Crystal; System; Theory; Remark; Shortest bond length C-H [Å]; Longest bond length C-H [Å]; Height above the adsorbate-free surface's top heavy atom [Å]
Ir(111)-(2×2) with 0.25 ML of O in fcc sites; "C atom (bonded to 2 H, N and C; C-N 1.39 Å, C-C 1.51 Å) of intact adsorbed SiH3(NEt2), areal coverage of 0.98 per square nanometer"; r2SCAN+rVV10; at best metastable, as a reacted form is lower; 1.09; 1.26; 1.8